Within PBE0-D3(BJ), gaseous Ge(CH2SiMe3)Cl3 is found to have an electric dipole moment of 3.50 D, a HOMO eigenvalue of -8.60 eV, a calculated ΔE_HOMO-LUMO of 7.29 eV, a ZPVE of 374.9 kJ mol⁻¹, a molar entropy under standard conditions of pressure, 298 K of 520 J/(mol K) and a harmonic vibrational frequency of the most intense IR band of 861 cm⁻¹.

Within scalar-relativistic r2SCAN, a single gas-phase pair of neutral B and Ni atoms (lowest state found, positive when the dipole vector (− to +) points toward Ni) is found to have a μ(R = 0.1 Å) of -0.10 D, a μ(R = 0.125 Å) of 0.06 D, a μ(R = 0.15 Å) of 0.24 D, a μ(R = 0.2 Å) of 0.40 D, a μ(R = 0.25 Å) of 0.25 D and a μ(R = 0.3 Å) of -0.02 D.

Within scalar-relativistic r2SCAN, a single gas-phase pair of neutral N and Sc atoms (lowest state found, positive when the dipole vector (− to +) points toward Sc) is found to have a μ(R = 0.35 Å) of 1.50 D, a μ(R = 0.4 Å) of 0.22 D, a μ(R = 0.45 Å) of -0.76 D, a μ(R = 0.6 Å) of -2.02 D, a μ(R = 0.7 Å) of -1.09 D and a μ(R = 0.8 Å) of -1.11 D.

Within rev-vdW-DF2, gaseous In(C5H10NOS)(Et)2 (C5H10NOS has SMILES CCN(CC)C(=O)[S-]) (from the crystal with space group P21/c, 4 formula units per primitive cell) is found to have a dipole moment μ of 1.99 D, a lowest harmonic frequency of 24 cm⁻¹, a mean bond length ⟨d(In–S)⟩ of 2.626 Å and a mean bond length ⟨d(In–C)⟩ of 2.179 Å.

gaseous Se(SiH3) (name: (silyl)selenium) was studied in ωB97M-V without VV10//ωB97X-D3(BJ), where its μ equals 0.83 D.

gaseous Al(CH3)2(NH2) was studied in ωB97X-D3(BJ), where its dipole moment μ equals 0.51 D.

Within ωB97M-V without VV10//ωB97X-D3(BJ), gaseous SiH(OH) (name: hydrido(hydroxo)silicon) is found to have a μ of 1.23 D.

gaseous AgCl was studied in PBE0-D3(BJ), where its electric dipole moment equals 5.67 D, its HOMO eigenvalue equals -7.58 eV, its calculated ΔE_HOMO-LUMO equals 4.43 eV, its ZPVE equals 2.0 kJ mol⁻¹, its molar entropy under standard conditions of pressure, 298 K equals 246 J/(mol K) and its harmonic vibrational frequency of the most intense IR band equals 333 cm⁻¹.

gaseous Hf(CH2SiH2CH2SiH2I)I3 was studied in ωB97X-D3(BJ), where its dipole moment μ equals 5.36 D.

Within PBE0-D3(BJ), gaseous BiCl2I is found to have an electric dipole moment of 3.36 D, a HOMO eigenvalue of -7.97 eV, a calculated ΔE_HOMO-LUMO of 5.35 eV, a ZPVE of 6.7 kJ mol⁻¹, a molar entropy under standard conditions of pressure, 298 K of 374 J/(mol K) and a harmonic vibrational frequency of the most intense IR band of 325 cm⁻¹.

Within scalar-relativistic r2SCAN, a single gas-phase pair of neutral Zn and Ag atoms (lowest state found, positive when the dipole vector (− to +) points toward Ag) is found to have a μ(R = 0.7 Å) of -1.24 D, a μ(R = 0.8 Å) of -0.91 D, a μ(R = 0.9 Å) of -0.11 D, a μ(R = 1 Å) of 0.25 D, a μ(R = 1.1 Å) of -0.06 D and a μ(R = 1.2 Å) of -0.45 D.

Within PBE0-D3(BJ), gaseous Sn(iPr-fmd)2 (iPr-fmd: N,N'-diisopropylformamidinato) is found to have an electric dipole moment of 1.12 D, a HOMO eigenvalue of -5.86 eV, a calculated ΔE_HOMO-LUMO of 5.62 eV, a ZPVE of 1135.1 kJ mol⁻¹, a molar entropy under standard conditions of pressure, 298 K of 699 J/(mol K) and a harmonic vibrational frequency of the most intense IR band of 1648 cm⁻¹.

Within ωB97M-V without VV10//ωB97X-D3(BJ), gaseous AuMe (name: methylgold) is found to have a μ of 0.80 D.

gaseous Ir(C5Me5)(C2H4) (name: (ethylene)(pentamethylcyclopentadienyl)iridium) was studied in ωB97M-V without VV10//ωB97X-D3(BJ), where its μ equals 2.75 D.

a single gas-phase pair of neutral Tc and In atoms (lowest state found, positive when the dipole vector (− to +) points toward In) was studied in scalar-relativistic r2SCAN, where its μ(R = 2.4 Å) equals -0.38 D.

gaseous Rh(CH2CHCH2)2Cl was studied in ωB97X-D3(BJ), where its dipole moment μ equals 5.58 D.